First-principles data

r²SCAN+rVV10 predicts that hexagonal LiBaP (space group P-6m2) has an electron mass m* in the basal (ab) plane of 0.65 m_0 and a c-axis electron effective mass of 0.12 m_0.

r²SCAN+rVV10 predicts that orthorhombic NH4F·NH3 (space group Pca2_1) has a Bader partial charge averaged over N sites of -1.25 e, a Bader partial charge averaged over H sites of 0.48 e and a Bader partial charge averaged over F sites of -0.82 e.

r2SCAN gives tetragonal YCo2B2C (space group I4/mmm) a dNN(B–C) of 1.50 Å, a dNN(Co–B) of 2.08 Å and a dNN(Y–C) of 2.47 Å.

r2SCAN predicts that orthorhombic Mo5Cr (space group Cmmm) has a dNN(Mo–Mo) of 2.67 Å and a dNN(Mo–Cr) of 2.68 Å.